Calculated properties

optB88-vdW//rev-vdW-DF2 predicts that the reaction Si(CH3)(OC(CF3)(CHC(CF3)(O)))* → hfac* + SiCH3* on Ru(0001) (hfac: hexafluoroacetylacetonate) (remark: not checked against measurements) has a ΔE of reaction with adsorbates at infinite separation of 0.02 eV.